At the HSE06 ΔSCF on r²SCAN+rVV10 geometries level, a B atom (in BCl2; bonded to 2 Cl, and to Si of the surface) of the adsorbed product of the step Si-H* + BCl3 → Si-BCl2* + HCl on H:Si$_{0.5}$Ge$_{0.5}$(100)-(2×1) with both atoms of every dimer singly H-terminated (adsorption density 0.82 nm⁻²) (remark: its lab check passed, but had no case like this; one random arrangement of the alloy; the product may have lower forms; less sure, as electrons probably drifted into a level that the hole pulls down) shows a B 1s BE (vs. E$_{vac}$ of the adsorbate-free surface, one-point calibration to experiment) of 195.76 eV.
At the PBEsol ΔSCF on r²SCAN+rVV10 geometries level, a B atom (bonded to 3 Cl, and to O of the surface) of intact adsorbed BCl3 on monoclinic HfO$_{2}$(001) hydroxylated to 7.6 bridged OH groups/nm² (adsorption density 0.95 nm⁻²) (remark: its lab check passed, but had no case like this) shows a B 1s BE (vs. E$_{vac}$ of the adsorbate-free surface, one-point calibration to experiment) of 197.98 eV.
According to r²SCAN ΔSCF on r²SCAN+rVV10 geometries, a B atom (in B2H6; bonded to 4 H) of reacted B2H6 (rearranged) on hydroxylated wurtzite ZnO(0001) (5.6 bridging OH/nm²) (adsorption density 0.92 nm⁻²) (remark: its lab check passed, but had no case like this; the slab has an unscreened polarization field; the slab's own field lowers the top's lines by roughly 0.2 eV against the substrate's; other products may be lower) has a B 1s BE (vs. E$_{vac}$ of the adsorbate-free surface, one-point calibration to experiment) of 191.97 eV.